First-principles data

compound, space group, case, method, remark, result
tetragonal Zr2Ti2CrN5 (110) surface, No. 139, 6.6 Å thin film, BLYP, doubtful: it includes the strain energy of another functional's geometry, surface energy σ 0.9 J/m²
CsHBr2, I4/mcm, -, WC, doubtful, direction-averaged hole mass mh (harmonic mean) 1.097 m_0